{"formula": "Cs2CoVCl6", "sg": "P-3m1, no. 164", "xc": "r2SCAN", "largest atomic moment [μB]": 2.44, "magnetisation [T]": 0.00}